Computed values

r2SCAN+rVV10 run on Ag3PSe4 (space group Pmn21) finished: mass density = 5.86 g/cm³, signed distance to the hull of all other phases (positive above) = 15 meV per atom, cohesive energy per atom = 3.12 eV/atom